Q: What does r2SCAN with HSE06 band edges give for Cl on S's site in KPt2S3 (space group R-3m) (in the growth that favours it most)?
A: The ΔHf (EF = E_VBM + Eg/2) is 2.28 eV.

Task: estimate the r2SCAN with HSE06 band edges result for Al at the Zn position in orthorhombic copper zinc germanium sulfide (in the growth that favours it most) (remark: further charges may be stable).
Answer: ΔHf (EF = E_VBM + Eg/2) 0.71 eV

Task: estimate the r2SCAN with HSE06 band edges result for an O self-interstitial in orthorhombic La2TiO5 (in the growth that favours it most) (remark: further charges may be stable).
Answer: ΔHf (EF = E_VBM + Eg/2) 0.41 eV

Q: What does r2SCAN+rVV10 with HSE06 band edges give for Pb at the Tl position in Tl3VSe4 (space group I-43m) (in the growth that favours it most)?
A: The ΔHf (EF = E_VBM + Eg/2) is 0.49 eV.

Task: estimate the r2SCAN with HSE06 band edges result for La vacancy in La4Zr3O12 (space group P1) (site 1a at 0.1 0.27 0.57, in the growth that favours it most) (remark: further charges may be stable).
Answer: ΔHf (EF = E_VBM + Eg/2) 0.79 eV

Q: What does r2SCAN with HSE06 band edges give for a Se-on-Zn antisite defect in ordered ZnSe0.75S0.25 (space group R3m) (site 3a at 0 0 0, in the growth that favours it most) (remark: further charges may be stable)?
A: The ΔHf (EF = E_VBM + Eg/2) is 1.95 eV.

Q: What does r2SCAN with HSE06 band edges give for N at the Se position in spinel magnesium scandium selenide (space group Fd-3m) (in the growth that favours it most)?
A: The ΔHf (EF = E_VBM + Eg/2) is 1.62 eV.

Q: What does r2SCAN with HSE06 band edges give for Mg at the Cu position in CuZn2AlS4 (space group I-42m) (in the growth that favours it most) (remark: further charges may be stable)?
A: The ΔHf (EF = E_VBM + Eg/2) is 0.50 eV.

Task: estimate the r2SCAN with HSE06 band edges result for O at the As position in Zn2Ge2As3P (space group C2) (site 2a at 0 0.74 0, in the growth that favours it most) (remark: further charges may be stable).
Answer: ΔHf (EF = E_VBM + Eg/2) 2.11 eV

Q: What does r2SCAN with HSE06 band edges give for In on Ba's site in Ba2In2O5 (space group Ima2) (in the growth that favours it most)?
A: The ΔHf (EF = E_VBM + Eg/2) is 0.68 eV.

Q: What does r2SCAN with HSE06 band edges give for a vacancy on the S sublattice in ZnSc2S4 (space group Fd-3m) (in the growth that favours it most) (remark: further charges may be stable)?
A: The ΔHf (EF = E_VBM + Eg/2) is 0.28 eV.

Q: What does r2SCAN with HSE06 band edges give for an As-on-Al antisite defect in CuPt-ordered Ga0.5Al0.5As (in the growth that favours it most)?
A: The ΔHf (EF = E_VBM + Eg/2) is 1.61 eV.